DFT-PBEsol predicts that Al (Fm-3m) (in shear on (001) along [110], other stresses relaxed) (remark: not checked against measurements; in r2SCAN an instability sets in before the peak) has a critical engineering shear strain at the stress peak of 21 %.